{"compound": "NbPdSi", "space_group": "Pnma", "system": "-1.2% biaxial strain in the (010) plane", "method": "r²SCAN", "longest distance from Pd to its first shell of neighbours [Å]": 2.482, "strain normal to the (010) plane [%]": 1.467}